InGaZnO₄ (amorphous, quench rate = 3 K/ps), O atom (bonded to 2 In, 1 Ga and 1 Zn at 1.99 to 2.34 Å), defect-free, melt-quenched sample 4 by LAK on r2SCAN geometries (remark: such values missed their lab check; a learned potential made the glass) => quadrupole coupling C_Q of ¹⁷O 4.71 MHz